First-principles data

| crystal | space group | case | theory | surface energy [J/m2] |
|---|---|---|---|---|
| Nd4Ti3O12 | R-3 | (01-12) surface | r²SCAN | 1.23 |